First-principles data

Formula; Symmetry; Case; Method; Remark; Result
AlB5N6; P-6m2; external pressure of 1 GPa; HSE06@PBE; -; calculated smallest valence-to-conduction band gap at the same k-point 5.205 eV
β-MnO2; P4_2/mnm; -1.5% (100) biaxial strain; MACE-MPA-0 (machine-learned potential); -; "E(ε) − E(0) 3.183 meV per atom; average of the two in-plane principal stresses (tension taken as positive) -3.393 GPa"
Ni2Pd; P-6m2; -; GGA-PBE; -; total magnetic moment per atom 0.56 μB per atom
InTe; -; 2D sheet, lattice fixed to that of InSe; LDA; -; ionization potential 4.87 eV
ferruccite (NaBF4); Cmcm; +2% (001) biaxial strain; GGA-PBE; -; strain perpendicular to the (001) plane -0.599 %
Mg5ZnSe6; Cmmm; -; GGA-PBE; doubtful; average electron effective mass 0.19 m0
W6Mo; Fmmm; +1.5% uniaxial deformation along [010]; GFN1-xTB (tight binding); -; "E(ε) − E(0) 3.431 meV per atom; σ_uniaxial (tensile > 0) 4.540 GPa"
In2GaP3; P3m1; -; PBE+SOC; -; calculated electronic band gap 0.57 eV